Computed values

At the r²SCAN+U level, NiFeTa4O12 (space group Cmmm) (at 300 K) shows an upper cut-off frequency enclosing 50% of the integrated spectral thermal conductivity κ(ω) for 100 nm grains of 93 1/cm and an upper cut-off frequency enclosing 90% of the integrated spectral thermal conductivity κ(ω) for 100 nm grains of 288 1/cm.

According to r²SCAN+U+rVV10, Co3MnO8 (space group R-3m) (at 300 K) has an upper cut-off frequency enclosing 50% of the integrated spectral thermal conductivity κ(ω) for 100 nm grains of 164 1/cm and an upper cut-off frequency enclosing 90% of the integrated spectral thermal conductivity κ(ω) for 100 nm grains of 333 1/cm.

At the DFT (r2SCAN) level, Sr3WO6 (space group R-3) (at 600 K) shows an upper cut-off frequency enclosing 50% of the integrated spectral thermal conductivity κ(ω) for 100 nm grains of 50 1/cm and an upper cut-off frequency enclosing 90% of the integrated spectral thermal conductivity κ(ω) for 100 nm grains of 146 1/cm.

According to DFT (r2SCAN), FeMoSi (space group F$\bar{4}$3m) (T = 600 K) has an upper cut-off frequency enclosing 50% of the integrated spectral thermal conductivity κ(ω) for 100 nm grains of 148 1/cm and an upper cut-off frequency enclosing 90% of the integrated spectral thermal conductivity κ(ω) for 100 nm grains of 282 1/cm.

At the r²SCAN+rVV10 level, LaSe$_2$ (space group P2$_1$/c) (T = 600 K) shows an upper cut-off frequency enclosing 50% of the integrated spectral thermal conductivity κ(ω) for 100 nm grains of 55 1/cm and an upper cut-off frequency enclosing 90% of the integrated spectral thermal conductivity κ(ω) for 100 nm grains of 128 1/cm.

At the DFT (r2SCAN) level, ZrO$_2$ (space group Pnma) (T = 300 K) shows an upper cut-off frequency enclosing 50% of the integrated spectral thermal conductivity κ(ω) for 100 nm grains of 113 1/cm and an upper cut-off frequency enclosing 90% of the integrated spectral thermal conductivity κ(ω) for 100 nm grains of 345 1/cm.

According to DFT (r2SCAN), YbKS$_2$ (space group R$\bar{3}$m) (T = 300 K) has an upper cut-off frequency enclosing 50% of the integrated spectral thermal conductivity κ(ω) for 100 nm grains of 70 1/cm and an upper cut-off frequency enclosing 90% of the integrated spectral thermal conductivity κ(ω) for 100 nm grains of 115 1/cm.

According to r²SCAN+U, CoCrO4 (space group Cmcm) (at 600 K) has an upper cut-off frequency enclosing 50% of the integrated spectral thermal conductivity κ(ω) for 100 nm grains of 93 1/cm and an upper cut-off frequency enclosing 90% of the integrated spectral thermal conductivity κ(ω) for 100 nm grains of 221 1/cm.

At the r²SCAN+U level, MnGeTeO$_6$ (space group P$\bar{3}$1c) (T = 600 K) shows an upper cut-off frequency enclosing 50% of the integrated spectral thermal conductivity κ(ω) for 100 nm grains of 94 1/cm and an upper cut-off frequency enclosing 90% of the integrated spectral thermal conductivity κ(ω) for 100 nm grains of 314 1/cm.

At the DFT (r2SCAN) level, MgSr$_3$Ge$_2$ (space group Ibam) (T = 300 K) shows an upper cut-off frequency enclosing 50% of the integrated spectral thermal conductivity κ(ω) for 100 nm grains of 47 1/cm and an upper cut-off frequency enclosing 90% of the integrated spectral thermal conductivity κ(ω) for 100 nm grains of 130 1/cm.

According to DFT (r2SCAN), Lu$_4$Ca$_3$O$_9$ (space group R3) (T = 600 K) has an upper cut-off frequency enclosing 50% of the integrated spectral thermal conductivity κ(ω) for 100 nm grains of 54 1/cm and an upper cut-off frequency enclosing 90% of the integrated spectral thermal conductivity κ(ω) for 100 nm grains of 130 1/cm.

According to DFT (r2SCAN), PtZn$_2$O$_4$ (space group P4$_3$22) (T = 600 K) has an upper cut-off frequency enclosing 50% of the integrated spectral thermal conductivity κ(ω) for 100 nm grains of 62 1/cm and an upper cut-off frequency enclosing 90% of the integrated spectral thermal conductivity κ(ω) for 100 nm grains of 106 1/cm.

At the DFT (r2SCAN) level, LaYAs$_2$O$_8$ (space group I$\bar{4}$) (T = 600 K) shows an upper cut-off frequency enclosing 50% of the integrated spectral thermal conductivity κ(ω) for 100 nm grains of 85 1/cm and an upper cut-off frequency enclosing 90% of the integrated spectral thermal conductivity κ(ω) for 100 nm grains of 253 1/cm.

According to r²SCAN+U, Ag$_2$MnB$_2$O$_6$ (space group R$\bar{3}$) (T = 600 K) has an upper cut-off frequency enclosing 50% of the integrated spectral thermal conductivity κ(ω) for 100 nm grains of 87 1/cm and an upper cut-off frequency enclosing 90% of the integrated spectral thermal conductivity κ(ω) for 100 nm grains of 420 1/cm.

According to r²SCAN+U, MnSbO$_4$ (space group Cmmm) (T = 300 K) has an upper cut-off frequency enclosing 50% of the integrated spectral thermal conductivity κ(ω) for 100 nm grains of 154 1/cm and an upper cut-off frequency enclosing 90% of the integrated spectral thermal conductivity κ(ω) for 100 nm grains of 320 1/cm.

According to DFT (r2SCAN), ThPtSn (space group F-43m) (at 300 K) has an upper cut-off frequency enclosing 50% of the integrated spectral thermal conductivity κ(ω) for 100 nm grains of 71 1/cm and an upper cut-off frequency enclosing 90% of the integrated spectral thermal conductivity κ(ω) for 100 nm grains of 133 1/cm.

At the DFT (r2SCAN) level, Sr$_3$SiP$_4$ (space group Pnma) (T = 600 K) shows an upper cut-off frequency enclosing 50% of the integrated spectral thermal conductivity κ(ω) for 100 nm grains of 46 1/cm and an upper cut-off frequency enclosing 90% of the integrated spectral thermal conductivity κ(ω) for 100 nm grains of 125 1/cm.

At the DFT (r2SCAN) level, BiGeSbO$_6$ (space group P$\bar{3}$1c) (T = 300 K) shows an upper cut-off frequency enclosing 50% of the integrated spectral thermal conductivity κ(ω) for 100 nm grains of 95 1/cm and an upper cut-off frequency enclosing 90% of the integrated spectral thermal conductivity κ(ω) for 100 nm grains of 355 1/cm.

According to DFT (r2SCAN), La$_2$TeO$_6$ (space group P2$_1$2$_1$2$_1$) (T = 300 K) has an upper cut-off frequency enclosing 50% of the integrated spectral thermal conductivity κ(ω) for 100 nm grains of 52 1/cm and an upper cut-off frequency enclosing 90% of the integrated spectral thermal conductivity κ(ω) for 100 nm grains of 140 1/cm.

According to DFT (r2SCAN), SrMo$_2$O$_{12}$As$_2$ (space group P2$_1$/c) (T = 600 K) has an upper cut-off frequency enclosing 50% of the integrated spectral thermal conductivity κ(ω) for 100 nm grains of 71 1/cm and an upper cut-off frequency enclosing 90% of the integrated spectral thermal conductivity κ(ω) for 100 nm grains of 356 1/cm.

According to DFT (r2SCAN), RhCuGeS$_4$ (space group Imma) (T = 600 K) has an upper cut-off frequency enclosing 50% of the integrated spectral thermal conductivity κ(ω) for 100 nm grains of 70 1/cm and an upper cut-off frequency enclosing 90% of the integrated spectral thermal conductivity κ(ω) for 100 nm grains of 156 1/cm.

According to DFT (r2SCAN), La2Hf2O5S2 (space group I4/mmm) (at 600 K) has an upper cut-off frequency enclosing 50% of the integrated spectral thermal conductivity κ(ω) for 100 nm grains of 75 1/cm and an upper cut-off frequency enclosing 90% of the integrated spectral thermal conductivity κ(ω) for 100 nm grains of 310 1/cm.

According to r²SCAN+U, PbNiSe$_2$O$_6$ (space group Cmc2$_1$) (T = 300 K) has an upper cut-off frequency enclosing 50% of the integrated spectral thermal conductivity κ(ω) for 100 nm grains of 51 1/cm and an upper cut-off frequency enclosing 90% of the integrated spectral thermal conductivity κ(ω) for 100 nm grains of 274 1/cm.

At the r²SCAN+U level, CrSnF4 (space group C2/c) (at 300 K) shows an upper cut-off frequency enclosing 50% of the integrated spectral thermal conductivity κ(ω) for 100 nm grains of 57 1/cm and an upper cut-off frequency enclosing 90% of the integrated spectral thermal conductivity κ(ω) for 100 nm grains of 327 1/cm.